Compound  Space group  System  Theory  Remark  Average electron effective mass [mₑ]
rhombohedral In3Al2P5  R3m, No. 160  (11-20)-plane biaxial strain: -3%  PBEsol  -  0.40
Na2TlInI4  Imma  -  PBEsol  -  0.42
orthorhombic In7AlSb8  Amm2, No. 38  -  r2SCAN  doubtful: the gap is so narrow that the bands may be inverted  0.02
monoclinic Pb3Sn2HgS6  C2/m, No. 12  -  HSE06  doubtful  0.20
C20H16  P-1  -  r2SCAN+D3(BJ)  doubtful: the cell isn't fully relaxed  4.07
C14H14Cl2N2O4Pt  C2/c  at 6 GPa  HSE06+D3  -  2.80
C14H22CuN4  P-1  at 1 GPa  SOGGA11  doubtful  7.39
tetragonal MgCdZn2S4  I-42m, No. 121  +2.25% equibiaxial strain in (001), other strain components zero  PBEsol  -  0.17
BeZn3Te3S  R3m  -  TASK  -  0.28
orthorhombic GaAl3P4  Amm2, No. 38  -  GLLB-SC  doubtful  0.45
orthorhombic CdBe4S3Te2  Imm2, No. 44  under +1.12% shear between [001] and [100]  LAK  -  0.61
monoclinic Y6ScInN8  P2/m, No. 10  -  PBEsol  -  0.21
rhombohedral Ca2AuO2Cl  R-3m, No. 166  (0001)-plane biaxial strain: -1%  MS0  -  0.52
Ga3Al2P4Sb  Imm2  +4.5% biaxial strain in the (001) plane, other dimensions held  PBEsol  -  0.09
monoclinic SrMgBi4O8  Cm, No. 8  -  TASK  -  0.64
Cs4CdSc2Cl12  R-3m  +3.38% shear strain between [11-20] and [1-100]  r2SCAN  doubtful  2.38